{"formula": "SnSi3Ge4", "sg": "R3m", "case": "Ga substituting for Si (site 1 of 3), 1 in 12", "xc": "PBE", "length of lattice vector a [Å]": 4.057, "length of lattice vector c [Å]": 40.33, "avg. dopant–NN distance (4 neighbors) [Å]": 2.464, "volumetric strain based on volume per atom [%]": 0.225}
{"formula": "rock-salt TaC", "sg": "Fm-3m, cubic", "case": "B substituting for C, 1 in 16", "xc": "r2SCAN", "electronic DOS in a window of about ±0.4 eV centered on the Fermi energy [states/eV per atom]": 0.309}
{"formula": "Mo1 Te4 W1", "sg": "P-6m2, hexagonal", "case": "neutral Mo self-interstitial, 24-atom cell, from the pure elements", "xc": "MACE-MPA-0 (machine-learned potential)", "remark": "doubtful: it includes the strain energy of another functional's geometry", "defect formation enthalpy ΔHf [eV]": 2.8}
{"formula": "In1 N2 Sc1", "sg": "R-3m, rhombohedral", "case": "neutral In-site vacancy, under +2% of biaxial strain in the (0001) plane ({111} on the underlying cubic axes), 28-atom cell", "xc": "PBE", "mean radial shift ⟨Δr⟩ of the defect's first neighbours (negative if inward) [Å]": 0.148, "maximum atomic displacement in the host lattice [Å]": 0.150}
{"formula": "WSTe", "sg": "R3m", "case": "sheet, 1 layer", "xc": "LDA", "remark": "doubtful", "electron affinity (EA) [eV]": 4.7}
{"formula": "W3MoO12", "sg": "P4", "case": "N substituting for O (site 6 of 6), 8.33% N", "xc": "PBEsol", "cell spin magnetic moment [μB]": 1, "largest on-site spin moment [μB]": 0.396}
{"formula": "HfO2", "sg": "P42/nmc", "case": "(100) surface, 5.3 Å film", "xc": "HSE06@PBE", "computed E_gap [eV]": 4.2, "experiment": "bulk HfO2 (phase not stated): band gap = 5.8 eV (approximate value)"}
{"formula": "Al1 Ga2 In3 N6", "sg": "Cm, monoclinic", "xc": "PBE+D3(BJ)", "directional harmonic mean hole mass ⟨1/mh*⟩⁻¹ [m_0]": 0.266, "ΔH_mix relative to InGaN2 (Cm) and InAlN2 (Cm) [meV per atom]": 6.310}
{"formula": "Zn3SiGe2S9", "case": "sheet", "xc": "LDA", "remark": "doubtful", "electron work function [eV]": 6.7}
{"formula": "Br8 Hf1 Zr1", "sg": "P2, monoclinic", "xc": "PBE+D3(BJ)", "calculated density [g/cm^3]": 4.689, "average nearest-neighbor distance ⟨dNN⟩ [Å]": 2.544, "length of lattice vector a [Å]": 6.521, "unit-cell parameter b [Å]": 7.797, "length of lattice vector c [Å]": 6.675, "β angle of the conventional unit cell [°]": 108.5}
{"formula": "Mg3 O6 Se1", "sg": "R-3, rhombohedral", "xc": "PBEsol", "volume per atom [Å3/atom]": 10}
{"formula": "Au4 Lu1 Zr1", "sg": "C2/m, monoclinic", "case": "(100) surface, 4.4 Å film", "xc": "PBE", "average nearest-neighbor distance ⟨dNN⟩ [Å]": 2.922, "slab thickness between the outermost nuclei [Å]": 2.992, "minimum distance between any two atoms [Å]": 2.894}
{"formula": "C1 Si3", "sg": "Imm2, orthorhombic", "xc": "r2SCAN", "length of lattice vector a [Å]": 3.397, "unit-cell parameter b [Å]": 11.55, "length of lattice vector c [Å]": 6.060}
{"formula": "In5GaPSb2As3", "sg": "Cm", "xc": "PBE", "enthalpy of formation [eV/atom]": -0.2}
{"formula": "Ti2CGe MAX phase", "case": "Al substituting for Ge, 12.5% Al", "xc": "r2SCAN", "length of lattice vector a [Å]": 3.082, "length of lattice vector c [Å]": 13.01, "avg. dopant–NN distance (12 neighbors) [Å]": 2.927, "volumetric strain based on volume per atom [%]": 0.397}
{"formula": "Hf2 S1 Se3", "sg": "Cm, monoclinic", "xc": "LDA", "remark": "doubtful: the gap is so narrow that the bands may be inverted", "directional harmonic mean hole mass ⟨1/mh*⟩⁻¹ [m_0]": 0.301}
{"formula": "Ag2 In3 Na1 S6", "sg": "C2/m, monoclinic", "xc": "PET-OMat-S (machine-learned potential)", "enthalpy of formation [eV/atom]": -0.5}
{"formula": "Cu1 Y1", "sg": "Pm-3m, cubic", "case": "neutral Cu-site vacancy, 32-atom cell", "xc": "PBEsol", "electronic DOS in a window of about ±0.4 eV centered on the Fermi energy [states/eV per atom]": 0.762}
{"formula": "MnSnAs2O8", "sg": "C2/m", "xc": "PBE", "enthalpy of formation [eV/atom]": -1.3}
{"formula": "HfTiGa2As2", "sg": "C2", "case": "(100) surface, 4.4 Å film", "xc": "MACE-MPA-0 (machine-learned potential)", "surface energy γ [J/m2]": 0.7}
{"formula": "AuSn2", "sg": "Fm-3m", "case": "(111) surface, 11.5 Å film", "xc": "revPBE", "remark": "doubtful", "electronic DOS in a window of about ±0.2 eV centered on the Fermi energy [states/eV per atom]": 0.400}
{"formula": "VCo2Sn", "sg": "Fm-3m", "case": "Ta substituting for V, 1 in 8", "xc": "PBE", "remark": "doubtful", "electronic DOS in a window of about ±0.4 eV centered on the Fermi energy [states/eV per atom]": 0.877, "spin polarization around the Fermi energy [%]": 43.65}
{"formula": "Ga4AlAs2PSb2", "sg": "Cm", "xc": "PET-OMAD-S+D3(BJ) (machine-learned potential)", "volume per atom [Å3/atom]": 24}
{"formula": "Ca2 N1", "sg": "R-3m, rhombohedral", "case": "(11-20) surface, 3.6 Å film", "xc": "PBEsol", "electronic DOS in a window of about ±0.2 eV centered on the Fermi energy [states/eV per atom]": 0.389}
{"formula": "Cd2 S1 Se1", "sg": "Cm, monoclinic", "xc": "LDA (VWN)", "computed E_gap [eV]": 0.5}
{"formula": "C15 HfNi2", "sg": "Fd-3m, cubic", "case": "Au substituting for Ni, 1 in 16", "xc": "r2SCAN", "electronic DOS in a window of about ±0.4 eV centered on the Fermi energy [states/eV per atom]": 0.688}
{"formula": "NbP", "sg": "I41md", "case": "(100) surface, 5.0 Å film", "xc": "rev-vdW-DF2", "remark": "doubtful: it includes the strain energy of another functional's geometry", "surface energy γ [J/m2]": 3.0}
{"formula": "cuprite Cu2O", "xc": "HSE06", "computed widest gap in the density of states around EF [eV]": 2.119, "computed ε(lowest unoccupied) − ε(highest occupied) [eV]": 2.119, "experiment": "band gap = 2.17 eV (300 K, direct)"}
{"formula": "zinc-blende BeTe", "case": "(110) surface, 7.9 Å film", "xc": "LDA", "electron affinity (EA) [eV]": 3.7}
{"formula": "Ge1 Se1 Sn1 Te1", "sg": "P1, triclinic", "xc": "rSCAN", "remark": "doubtful: it includes the strain energy of another functional's geometry", "enthalpy of formation [eV/atom]": -0.2}
{"formula": "Cd1 N8 W2 Zn5", "sg": "P1, triclinic", "xc": "LDA", "remark": "doubtful: it includes the strain energy of another functional's geometry", "ΔH_mix relative to Zn3WN4 (Pmn21) and Cd3WN4 (Pmn21) [meV per atom]": 11.34}
{"formula": "Ge3 La1 Rh1", "sg": "Fmm2, orthorhombic", "case": "neutral Ge-site vacancy (4-fold site), under +1.2% of biaxial strain in the (110) plane (on the ordered crystal's own axes), 25-atom cell", "xc": "r2SCAN", "electronic DOS in a window of about ±0.4 eV centered on the Fermi energy [states/eV per atom]": 0.382}